DFT results

Task: estimate the r2SCAN+rVV10 result for Eu-doped monoclinic ZrO2 (P21/c) with Eu on 6.25% of cation sites and charge-compensating vacancies on 1.56% of O sites (fully relaxed Zr30Eu2O63 supercell, one special quasi-random structure).
Answer: theoretical density 5.889 g/cm3 and effective polar phonon wavenumber 343 1/cm

Q: What does PBEsol give for randomly distributed substitutional F on Ni sites in cubic Al1 Ni1 (Pm-3m) (defect-to-lattice-site ratio 2.8:100, corresponding to 6% of the nickel positions) (remark: many defects may have changed form on relaxing)?
A: The calculated density is 5.85 g/cm3 and the volumetric strain with respect to the ideal crystal with an equal number of sites (error bar of at least 0.5 percentage points) is 1.2 %.

Q: What does PBEsol give for randomly distributed substitutional V on W sites in cubic W (Im-3m) (6.0 defects per 100 lattice sites)?
A: The calculated density is 19.0 g/cm3 and the volumetric strain with respect to the ideal crystal with an equal number of sites (error bar of at least 0.5 percentage points) is -1.1 %.

Task: estimate the r2SCAN+rVV10 result for polar orthorhombic (Pca21) Hf0.5Zr0.5O2 with Tb on 6.25% of the cation sites and compensating vacancies on 1.56% of the O sites (stress-free, one quasi-random Hf15Zr15Tb2O63 cell).
Answer: theoretical density 8.220 g/cm3 and effective polar phonon wavenumber 302 1/cm

Q: What does rev-vdW-DF2 give for solid Ti(hmds)2(NMe2)Cl (molecular crystal, SG P21/c, 8 f.u./primitive cell, hypothetical packing modeled on the Zr analog)?
A: The density ρ is 1.194 g/cm3 and the lattice repeat distance along the unique axis is 28.953 Å.

Task: estimate the r2SCAN+rVV10 result for tetragonal P42/nmc ZrO2 co-doped with Al on 6.25% of cation sites and H on 3.12% of anion sites (fully relaxed Zr30Al2O62H2 supercell, one special quasi-random structure).
Answer: theoretical density 5.898 g/cm3 and effective polar phonon wavenumber 234 1/cm

Task: estimate the r2SCAN+rVV10 result for the polar Pca2₁ phase of ZrO2 with 6.25 cat.% Mg and 12.5 cat.% Nb (fully relaxed Zr26Nb4Mg2O64 supercell, one special quasi-random structure).
Answer: theoretical density 5.924 g/cm3 and effective polar phonon wavenumber 296 1/cm

Q: What does PBEsol give for randomly distributed substitutional Br on Ir sites in cubic Ir (Fm-3m) (5.8 defects per 100 lattice sites)?
A: The calculated density is 21.4 g/cm3 and the volumetric strain with respect to the ideal crystal with an equal number of sites (error bar of at least 0.5 percentage points) is 2.0 %.

Q: What does rev-vdW-DF2 give for solid Fe(C10H14O2)(CO)3 (C10H14O2 has SMILES CCCC(=O)OC1=CC=CCC1) (molecular crystal, space group P21/c, 4 formula units per primitive cell)?
A: The density ρ is 1.579 g/cm3, the lattice repeat distance along the unique axis is 19.956 Å and the frequency of the lowest optical mode at the Γ point is 22 1/cm.

Q: What does r2SCAN+rVV10 give for Ga+P co-substituted Hf0.5Zr0.5O2 with the tetragonal P42/nmc structure (cation-site fractions: 3.12% Ga, 3.12% P) (fully relaxed Hf15Zr15GaPO64 supercell, one special quasi-random structure) (remark: the tetragonal cell is distorted, and is tetragonal only on average)?
A: The theoretical density is 8.080 g/cm3 and the effective polar phonon wavenumber is 209 1/cm.

Task: estimate the PBEsol result for randomly distributed substitutional Ni on Ta sites in cubic Ta (Im-3m) (3.0 defects per 100 lattice sites).
Answer: calculated density 17.0 g/cm3 and volumetric strain with respect to the ideal crystal with an equal number of sites (error bar of at least 0.5 percentage points) -1.1 %

Q: What does rev-vdW-DF2 give for solid Re(C6H5O)(CO)3 (C6H5O has SMILES [O-]C=C1C=CC=C1) (molecular solid, space group: P21/c, formula units per primitive cell: 4)?
A: The density ρ is 2.663 g/cm3, the lattice repeat distance along the unique axis is 11.527 Å and the frequency of the lowest optical mode at the Γ point is 26 1/cm.

Task: estimate the rev-vdW-DF2 result for solid In2(C8H5F3NO)2(OtBu)4 (C8H5F3NO has SMILES [O-]C(=Cc1ccccn1)C(F)(F)F) (molecular crystal, SG P21/c, 4 f.u./primitive cell, hypothetical packing modeled on the Al analog).
Answer: density ρ 1.578 g/cm3 and lattice repeat distance along the unique axis 20.905 Å

Q: What does r²SCAN give for amorphous Sn-Zn oxide (Sn:Zn = 2:1) (remark: a learned potential made the glass; this method missed its lab check)?
A: The density is 6.33 g/cm³.